We ran r2SCAN on the (103) surface of Lu2BiO2 in I4/mmm (ending in O over Lu2Bi) and found that its work function Φ is 3.70 eV.
When cubic Laves phase LaNi2(111) surface (Ni termination above La) is calculated with r2SCAN, the work function Φ is 3.25 eV.
When K8Na3Tl13(01-12) surface in R-3m (2 Na termination above K) is calculated with r2SCAN, the work function Φ is 2.40 eV.
We ran r2SCAN on the (0001) surface of Zr5AlPb3 in P63/mcm (ending in ZrAl (out of Zr2Al) over Zr3Pb3) and found that its work function Φ is 3.63 eV.
When the (110) surface of parkerite (Ni3Bi2S2) (S termination above NiBi2 and 2 Ni) is calculated with r2SCAN, the work function Φ is 4.36 eV.
When Bi10Te3(10-11) surface in R-3m (Te termination above Bi and Bi) is calculated with r²SCAN+rVV10, the work function Φ is 4.22 eV.
When CsCl-type LaCd(110) surface (LaCd termination above LaCd) is calculated with r2SCAN, the work function Φ is 3.15 eV.
We ran r2SCAN on the (103) surface of SrZn2Ge2 in I4/mmm (ending in Zn over Ge) and found that its work function Φ is 3.85 eV.
We ran r2SCAN on Mn3Co(001) surface in I4/mmm (2 Mn termination above Co) and found that its work function Φ is 3.60 eV.
In the lab, Ca (Fm-3m) shows a work function of 2.8 eV (polycrystal). When the (211) surface of Ca (calcium) in Im-3m (Ca termination above Ca) is calculated with r2SCAN, the work function Φ is 2.80 eV.
We ran r2SCAN on CuAl(101) surface in Pmma (Al termination above Cu) and found that its work function Φ is 4.36 eV.
When La2Pd2AsPO2(101) surface in P4mm (La termination above PdO and As) is calculated with r2SCAN, the work function Φ is 2.85 eV.
When the (001) surface of TiCoSi in Pnma (ending in Ti over Si) is calculated with r2SCAN, the work function Φ is 3.57 eV.
We ran r2SCAN on the (110) surface of Cr2As in P4/nmm (ending in CrAs over Cr) and found that its work function Φ is 4.39 eV.
When FePd3Pt4(101) surface in I4/mmm (a half layer of Pd termination above Pt and Fe) is calculated with r2SCAN, the work function Φ is 5.02 eV.
When the (10-11) surface of Ba3Rh2RuO9 in R3m (ending in BaO over Ba, O, 2 O and Ru) is calculated with r2SCAN, the work function Φ is 2.59 eV.
When SrMg4Ga2(001) surface in Cmmm (a half layer of SrMg2 termination above Mg2Ga2) is calculated with r2SCAN, the work function Φ is 2.92 eV.
When Ca3Ag2Zn(100) surface in P4/mmm (3 Ca termination above Ag2Zn) is calculated with r2SCAN, the work function Φ is 3.00 eV.
When skutterudite Co2Ge3S3(01-12) surface (S termination above Ge) is calculated with r2SCAN, the work function Φ is 4.81 eV.
When marcasite-type ruthenium dinitride(101) surface (N termination above Ru) is calculated with r2SCAN, the work function Φ is 3.90 eV.
We ran r2SCAN on In6SbO12(21-34) surface in R-3 (InO3 (out of In4SbO6) termination above InO (out of InO3), 2 O (out of InO3), In3SbO3 (out of In4SbO6) and InO3) and found that its work function Φ is 6.51 eV.
We ran r2SCAN on MgAl7(111) surface in Fm-3m (MgAl3 termination above 4 Al) and found that its work function Φ is 3.83 eV.
We ran r2SCAN on Lu3Cu4Si4(121) surface in Immm (Cu termination above Si) and found that its work function Φ is 4.14 eV.
We ran r2SCAN on the (010) surface of MgZr3PdPt2Al2 in Amm2 (ending in half a plane of MgZrPd over Al) and found that its work function Φ is 3.39 eV.
When the (001) surface of Ca2Rh2Ga3Sn in Cm (ending in Ga over Ca) is calculated with r2SCAN, the work function Φ is 4.01 eV.
We ran r2SCAN on MoCoB(100) surface in Pnma (a half layer of Mo termination above Co) and found that its work function Φ is 3.91 eV.
We ran r²SCAN+rVV10 on Nd2(C2O4)3·6H2O(01-1) surface in P-1 (a half layer of C2H4 termination above O) and found that its work function Φ is 2.53 eV.
We ran r2SCAN on Th6Mg23(110) surface in Fm-3m (Th2Mg11 termination above 2 Mg) and found that its work function Φ is 3.60 eV.
We ran r2SCAN on Mo2As3(001) surface in C2/m (MoAs termination above As) and found that its work function Φ is 4.61 eV.
When half-Heusler MgCuSn(100) surface (MgSn termination above Cu) is calculated with r2SCAN, the work function Φ is 4.01 eV.
We ran r2SCAN on the (111) surface of Ag3SeF8 in C222 (ending in F over F) and found that its work function Φ is 7.24 eV.
We ran r2SCAN on Ca3Au4(11-20) surface in R-3 (a half layer of Au termination above Ca) and found that its work function Φ is 3.40 eV.